Computed values

[DFT-r2SCAN] amorphous In-Ga-O with In:Ga = 2:1, In atom (with a share of the trapped electrons; neighbours O at 2.07, 2.19, 2.25 and 2.28 Å; nearest metal Ga at 2.68 Å; 1.69 Å from the defect) at an O vacancy (charge 0; the missing O was bonded to 2 In and 2 Ga; nearest metals In at 1.7 Å, Ga at 1.7 Å, In at 2.1 Å, Ga at 2.9 Å and Ga at 3.6 Å) (remark: not checked against measurements; a learned potential made the glass; includes a lasting rearrangement of the glass; with the core hole its sign may differ): initial-state In 1s binding energy relative to the average for indium in the defect-free film = 0.39 eV, initial-state In 1s core-level binding energy shift relative to the same atom in the defect-free structure = 0.48 eV
[DFT-r2SCAN] amorphous In-Ga-O with In:Ga = 1:2, In atom (bonded to 6 O; 3.19 Å from the defect) at an O vacancy holding one H (charge +1; as H on metal; the missing O was bonded to 1 In and 2 Ga; nearest metals Ga at 1.9 Å, In at 2.3 Å, Ga at 2.5 Å, Ga at 2.8 Å and Ga at 3.5 Å) (remark: not checked against measurements; a learned potential made the glass; without the cell's charged background, about 0.2 eV higher per unit of positive charge; with the core hole its sign may differ): initial-state In 1s binding energy relative to the average for indium in the defect-free film = 0.02 eV, initial-state In 1s core-level binding energy shift relative to the same atom in the defect-free structure = 0.04 eV
[DFT-r2SCAN] amorphous In-Zn-O with In:Zn = 2:1, In atom (bonded to 4 O; 3.10 Å from the defect) at interstitial H (charge -1; as H on metal; nearest metals Zn at 1.7 Å, In at 2.0 Å, Zn at 2.5 Å, In at 3.1 Å and In at 3.3 Å) (remark: not checked against measurements; a learned potential made the glass; usually not the lowest form at this charge; includes a lasting rearrangement of the glass; without the cell's charged background, about 0.2 eV higher per unit of positive charge; with the core hole its sign may differ): initial-state In 1s binding energy relative to the average for indium in the defect-free film = 0.36 eV, initial-state In 1s core-level binding energy shift relative to the same atom in the defect-free structure = 0.02 eV
[DFT-r2SCAN] reduced-density amorphous InGaZnO₄ (ρ = 5.53 g cm⁻³), In atom (bonded to 5 O; to 6 O without the defect; 2.74 Å from the defect) at an O vacancy with one H 2.5 Å away (charge -1; as H on metal; the missing O was bonded to 4 In; the metals nearest to the vacant site are In at 1.9 Å, In at 2.0 Å, In at 2.5 Å, In at 2.7 Å and Ga at 3.6 Å) (remark: not checked against measurements; a learned potential made the glass; metals trap two of the electrons, and in HSE06 such forms are almost never as stable as charge +1; includes a lasting rearrangement of the glass; without the cell's charged background, about 0.2 eV higher per unit of positive charge; with the core hole its sign may differ): initial-state In 1s binding energy relative to the average for indium in the defect-free film = -0.20 eV, initial-state In 1s core-level binding energy shift relative to the same atom in the defect-free structure = -0.12 eV
[DFT-r2SCAN] amorphous In-Ga oxide (In:Ga = 1:5), In atom (bonded to 6 O; 3.68 Å from the defect) at an O vacancy holding one H (charge +1; as H on metal; the missing O was bonded to 3 Ga; nearest metals Ga at 1.7 Å, Ga at 2.1 Å, Ga at 2.2 Å, Ga at 3.4 Å and Ga at 3.6 Å) (remark: not checked against measurements; a learned potential made the glass; the structure isn't a minimum in HSE06; without the cell's charged background, about 0.2 eV higher per unit of positive charge; with the core hole its sign may differ): initial-state In 1s binding energy relative to the average for indium in the defect-free film = -0.05 eV, initial-state In 1s core-level binding energy shift relative to the same atom in the defect-free structure = 0.32 eV
[DFT-r2SCAN] amorphous In-Ga-Zn-O (In:Ga:Zn = 2:1:2), In atom (bonded to 6 O; 3.17 Å from the defect) at an O vacancy holding two H (charge +2; as one H on metal and a hydroxyl; the missing O was bonded to 2 In and 1 Zn; nearest metals In at 1.8 Å, Zn at 2.5 Å, Zn at 2.7 Å, In at 2.8 Å and Zn at 3.2 Å) (remark: not checked against measurements; a learned potential made the glass; the structure isn't a minimum in HSE06; includes a lasting rearrangement of the glass; without the cell's charged background, about 0.2 eV higher per unit of positive charge; with the core hole its sign may differ): initial-state In 1s binding energy relative to the average for indium in the defect-free film = 0.39 eV, initial-state In 1s core-level binding energy shift relative to the same atom in the defect-free structure = 0.06 eV
[DFT-r2SCAN] amorphous In-Ga-Zn-O (In:Ga:Zn = 2:3:1), In atom (with a share of the trapped electrons; neighbours O at 2.14, 2.15 and 2.17 Å; nearest metal Ga at 2.69 Å; 1.69 Å from the defect) at an O vacancy (charge 0; the missing O was bonded to 1 In and 2 Ga; nearest metals Ga at 1.6 Å, In at 1.7 Å, Ga at 2.8 Å, Ga at 3.2 Å and Ga at 3.6 Å) (remark: not checked against measurements; a learned potential made the glass; includes a lasting rearrangement of the glass; with the core hole its sign may differ): initial-state In 1s binding energy relative to the average for indium in the defect-free film = 0.19 eV, initial-state In 1s core-level binding energy shift relative to the same atom in the defect-free structure = 0.27 eV
[DFT-r2SCAN] amorphous In-Ga-Zn-O (In:Ga:Zn = 4:1:1), In atom (bonded to 5 O; 3.81 Å from the defect) at interstitial H (charge -1; as a hydroxyl; nearest metals In at 2.6 Å, In at 2.6 Å, In at 2.7 Å, Ga at 3.1 Å and In at 3.1 Å) (remark: not checked against measurements; a learned potential made the glass; metals trap two of the electrons, and in HSE06 such forms are almost never as stable as charge +1; includes a lasting rearrangement of the glass; without the cell's charged background, about 0.2 eV higher per unit of positive charge; with the core hole its sign may differ): initial-state In 1s binding energy relative to the average for indium in the defect-free film = 0.15 eV, initial-state In 1s core-level binding energy shift relative to the same atom in the defect-free structure = 0.02 eV
[DFT-r2SCAN] amorphous In-Ga-Zn oxide (In:Ga:Zn = 3:1:2), In atom (bonded to 5 O and 1 H; to 6 O without the defect; 2.00 Å from the defect) at an O vacancy with one H 4.4 Å away (charge -1; as H on metal; the missing O was bonded to 3 In; the metals nearest to the vacant site are In at 1.5 Å, In at 2.2 Å, Ga at 2.5 Å, In at 2.7 Å and In at 3.5 Å) (remark: not checked against measurements; a learned potential made the glass; it may ionize in a larger cell; metals trap two of the electrons, and in HSE06 such forms are almost never as stable as charge +1; includes a lasting rearrangement of the glass; without the cell's charged background, about 0.2 eV higher per unit of positive charge; with the core hole its sign may differ): initial-state In 1s binding energy relative to the average for indium in the defect-free film = -0.19 eV, initial-state In 1s core-level binding energy shift relative to the same atom in the defect-free structure = 0.47 eV
[DFT-r2SCAN] amorphous In-Zn-O with In:Zn = 5:1, In atom (bonded to 6 O; 3.56 Å from the defect) at an O vacancy holding two H (charge +2; as one H on metal and a hydroxyl; the missing O was bonded to 3 In; nearest metals In at 2.0 Å, In at 2.1 Å, In at 2.3 Å, Zn at 3.4 Å and In at 3.6 Å) (remark: not checked against measurements; a learned potential made the glass; without the cell's charged background, about 0.2 eV higher per unit of positive charge; with the core hole its sign may differ): initial-state In 1s binding energy relative to the average for indium in the defect-free film = 0.23 eV, initial-state In 1s core-level binding energy shift relative to the same atom in the defect-free structure = 0.13 eV
[DFT-r2SCAN] amorphous In-Zn-O with In:Zn = 1:3, In atom (bonded to 4 O; to 5 O without the defect; 3.31 Å from the defect) at interstitial H (charge +1; as a hydroxyl; nearest metals Zn at 2.3 Å, Zn at 2.4 Å, Zn at 2.5 Å, Zn at 2.8 Å and In at 3.3 Å) (remark: not checked against measurements; a learned potential made the glass; includes a lasting rearrangement of the glass; without the cell's charged background, about 0.2 eV higher per unit of positive charge; with the core hole its sign may differ): initial-state In 1s binding energy relative to the average for indium in the defect-free film = 0.34 eV, initial-state In 1s core-level binding energy shift relative to the same atom in the defect-free structure = 0.21 eV
[DFT-r2SCAN] amorphous In-Ga-O with In:Ga = 1:1, In atom (bonded to 5 O; 3.64 Å from the defect) at an O vacancy (charge +2; the missing O was bonded to 3 In and 1 Ga; nearest metals In at 2.0 Å, In at 2.1 Å, Ga at 2.3 Å, In at 2.5 Å and Ga at 3.3 Å) (remark: not checked against measurements; a learned potential made the glass; without the cell's charged background, about 0.2 eV higher per unit of positive charge; with the core hole its sign may differ): initial-state In 1s binding energy relative to the average for indium in the defect-free film = 0.40 eV, initial-state In 1s core-level binding energy shift relative to the same atom in the defect-free structure = 0.01 eV
[DFT-r2SCAN] amorphous In2O3, In atom (bonded to 5 O; 3.75 Å from the defect) at an O vacancy holding one H (charge +1; as H on metal; the missing O was bonded to 4 In; nearest metals In at 2.0 Å, In at 2.1 Å, In at 2.2 Å, In at 2.9 Å and In at 3.5 Å) (remark: not checked against measurements; a learned potential made the glass; without the cell's charged background, about 0.2 eV higher per unit of positive charge; with the core hole its sign may differ): initial-state In 1s binding energy relative to the average for indium in the defect-free film = -0.18 eV, initial-state In 1s core-level binding energy shift relative to the same atom in the defect-free structure = 0.03 eV
[DFT-r2SCAN] amorphous In-Ga-Zn oxide (In:Ga:Zn = 3:1:1), In atom (bonded to 6 O; 3.98 Å from the defect) at an O vacancy (charge 0; the missing O was bonded to 2 In, 1 Ga and 1 Zn; nearest metals Ga at 1.4 Å, In at 2.0 Å, In at 2.2 Å, Zn at 2.6 Å and Ga at 3.2 Å) (remark: not checked against measurements; a learned potential made the glass; it may ionize in a larger cell; with the core hole its sign may differ): initial-state In 1s binding energy relative to the average for indium in the defect-free film = -0.22 eV, initial-state In 1s core-level binding energy shift relative to the same atom in the defect-free structure = 0.05 eV
[DFT-r2SCAN] amorphous In-Ga-O with In:Ga = 3:1, In atom (bonded to 5 O; 3.41 Å from the defect) at an O vacancy (charge 0; the missing O was bonded to 2 In and 1 Ga; nearest metals In at 1.9 Å, In at 2.1 Å, Ga at 2.1 Å, In at 3.4 Å and In at 3.5 Å) (remark: not checked against measurements; a learned potential made the glass; it may ionize in a larger cell; with the core hole its sign may differ): initial-state In 1s binding energy relative to the average for indium in the defect-free film = 0.10 eV, initial-state In 1s core-level binding energy shift relative to the same atom in the defect-free structure = 0.05 eV
[DFT-r2SCAN] amorphous In-Ga-Zn-O (In:Ga:Zn = 1:2:1), In atom (bonded to 5 O; 3.64 Å from the defect) at an O vacancy holding two H (charge +2; as one H on metal and a hydroxyl; the missing O was bonded to 2 Ga and 1 Zn; nearest metals Ga at 1.6 Å, Zn at 2.7 Å, Ga at 2.8 Å, Ga at 2.8 Å and Ga at 3.1 Å) (remark: not checked against measurements; a learned potential made the glass; without the cell's charged background, about 0.2 eV higher per unit of positive charge; with the core hole its sign may differ): initial-state In 1s binding energy relative to the average for indium in the defect-free film = -0.33 eV, initial-state In 1s core-level binding energy shift relative to the same atom in the defect-free structure = 0.09 eV
[DFT-r2SCAN] amorphous In-Ga-Zn-O (In:Ga:Zn = 5:1:6), In atom (bonded to 6 O; 2.68 Å from the defect) at interstitial H (charge +1; as a hydroxyl; nearest metals In at 2.5 Å, In at 2.6 Å, In at 2.7 Å, Ga at 2.7 Å and Zn at 3.0 Å) (remark: not checked against measurements; a learned potential made the glass; without the cell's charged background, about 0.2 eV higher per unit of positive charge; with the core hole its sign may differ): initial-state In 1s binding energy relative to the average for indium in the defect-free film = -0.23 eV, initial-state In 1s core-level binding energy shift relative to the same atom in the defect-free structure = 0.02 eV
[DFT-r2SCAN] amorphous In-Ga-Zn-O (In:Ga:Zn = 5:1:3), In atom (bonded to 6 O; 3.45 Å from the defect) at an O vacancy holding two H (charge +2; as one H on metal and a hydroxyl; the missing O was bonded to 2 In, 1 Ga and 1 Zn; nearest metals In at 2.2 Å, Zn at 2.2 Å, In at 2.3 Å, Ga at 2.3 Å and In at 3.4 Å) (remark: not checked against measurements; a learned potential made the glass; without the cell's charged background, about 0.2 eV higher per unit of positive charge; with the core hole its sign may differ): initial-state In 1s binding energy relative to the average for indium in the defect-free film = 0.23 eV, initial-state In 1s core-level binding energy shift relative to the same atom in the defect-free structure = 0.20 eV
[DFT-r2SCAN] amorphous In-Ga-Zn oxide (In:Ga:Zn = 1:1:2), In atom (bonded to 5 O; 2.83 Å from the defect) at interstitial H (charge -1; as a hydroxyl; nearest metals Zn at 2.4 Å, Zn at 2.5 Å, Zn at 2.6 Å, Zn at 2.7 Å and In at 2.8 Å) (remark: not checked against measurements; a learned potential made the glass; it may ionize in a larger cell; metals trap two of the electrons, and in HSE06 such forms are almost never as stable as charge +1; without the cell's charged background, about 0.2 eV higher per unit of positive charge; with the core hole its sign may differ): initial-state In 1s binding energy relative to the average for indium in the defect-free film = -0.11 eV, initial-state In 1s core-level binding energy shift relative to the same atom in the defect-free structure = 0.00 eV
[DFT-r2SCAN] amorphous In-Ga-Zn-O (In:Ga:Zn = 10:1:1), In atom (bonded to 5 O; 3.63 Å from the defect) at an O vacancy holding one H (charge -1; as H on metal; the missing O was bonded to 4 In; nearest metals In at 2.0 Å, In at 2.0 Å, In at 2.5 Å, In at 2.5 Å and Zn at 3.4 Å) (remark: not checked against measurements; a learned potential made the glass; it may ionize in a larger cell; metals trap two of the electrons, and in HSE06 such forms are almost never as stable as charge +1; without the cell's charged background, about 0.2 eV higher per unit of positive charge; with the core hole its sign may differ): initial-state In 1s binding energy relative to the average for indium in the defect-free film = -0.28 eV, initial-state In 1s core-level binding energy shift relative to the same atom in the defect-free structure = -0.01 eV